With r2SCAN, we obtain for migration of the Mn interstitial in Ta4N5 in I4/m, tetragonal a q_Bader(Mn) at the transition state of 1.00 e, a magnetic moment of Mn at the transition state of 3.14 μB, a relaxation volume at the saddle point of 13.9 Å3, a closest Mn-N contact in the saddle-point configuration of 1.98 Å and a closest Mn-Ta contact in the saddle-point configuration of 2.54 Å. Calculations on amorphous HfO2 with one added Mn atom (charge +2, mean over cells) with r2SCAN (remark: a learned potential made the glass) yield a Bader atomic charge of Mn at the TS of the hop of 1.43 e, a total spin moment at the transition state (TS) of the hop of 5 μB, a distance from Mn to its nearest atom at the transition state of migration of 1.93 Å and a strain energy of the glass at the transition state of migration of 3.51 eV. Calculations on Mn migration by the vacancy mechanism in Ni3Si in Pm-3m (on Ni's site, paired with a vacancy of Ni) with r2SCAN yield a q_Bader(Mn) at the transition state of 0.65 e, a magnetic moment of Mn at the transition state of 3.31 μB, a relaxation volume at the saddle point of 2.6 Å3, a closest Mn-Ni contact in the saddle-point configuration of 2.42 Å and a closest Mn-Si contact in the saddle-point configuration of 2.51 Å. Calculations on Mn diffusing by the vacancy mechanism in RhAl in Pm-3m, cubic (on Al's site, paired with a vacancy of Al) with r2SCAN yield a q_Bader(Mn) at the transition state of 0.87 e, a magnetic moment of Mn at the transition state of 4.13 μB, a relaxation volume at the saddle point of 2.9 Å3 and a closest Mn-Rh contact in the saddle-point configuration of 2.37 Å. With r2SCAN, we obtain for a substitutional Mn impurity (Mn_Os) in Os in P63/mmc, hexagonal a net Bader charge of manganese of 0.77 e, a μ(Mn) of 2.75 μB, a defect relaxation volume of -1.3 Å3 and a shortest manganese-osmium distance of 2.67 Å. With r2SCAN, we obtain for Mn diffusing by the vacancy mechanism in ScAl in Pm-3m, cubic (on Sc's site, paired with a vacancy of Sc) a Bader charge on Mn in the most stable configuration of -0.30 e, a local magnetic moment on Mn in the most stable configuration of 3.69 μB, a relaxation volume in the lowest-energy state of -19.0 Å3, a shortest Mn-Al distance in the lowest-energy state of 2.73 Å and a shortest Mn-Sc distance in the lowest-energy state of 3.31 Å. Calculations on interstitial Mn in MoP in P-6m2 with r2SCAN yield a net Bader charge of manganese of 0.09 e, a μ(Mn) of 1.87 μB, a defect relaxation volume of 14.8 Å3, a shortest manganese-phosphorus distance of 2.09 Å and a shortest manganese-molybdenum distance of 2.48 Å.